Simulation summary

ordered Ta0.4Nb0.6N (C2), (100) surface, 5.2 Å thick film
functional: PBE
ionization potential: 3.36 eV

r-BN, two-dimensional (2D) nanosheet, 1-layer slab
functional: rev-vdW-DF2
ionization potential: 5.97 eV

ordered InP0.5As0.25Sb0.25 (Cm), (010) surface, 8.6 Å thick film
functional: PBE
ionization potential: 4.85 eV

S4SnZr (C2/m), two-dimensional (2D) nanosheet, 1-layer slab
functional: HSEsol
ionization potential: 7.22 eV

InN4Sc2Y (I4/mmm), (100) surface, 11.6 Å thick film
functional: LDA
ionization potential: 4.16 eV

alpha-INZr, two-dimensional (2D) nanosheet, 2-layer
functional: r2SCAN+D3(BJ)
ionization potential: 6.14 eV

As2In4NP (R3m), (11-20) surface, 4.1 Å thick film
functional: r2SCAN
ionization potential: 5.57 eV

Bi4Sb2Te9 (Cm), two-dimensional (2D) nanosheet, 1-layer slab
functional: PBE+D3(BJ)
ionization potential: 5.11 eV